Simulation summary

We ran r2SCAN on BaGePdRuSi (#21) ((1,1) superlattice) and found that its average nearest-neighbor distance around Si (CN = 4) is 2.375 angstrom.
We ran r²SCAN+D3(BJ) on SiGeS2Se2 (C2/m) (1 + 1 superlattice) and found that its average nearest-neighbor distance around Si (CN = 4) is 2.215 angstrom and its average nearest-neighbor distance around Ge (CN = 4) is 2.288 angstrom.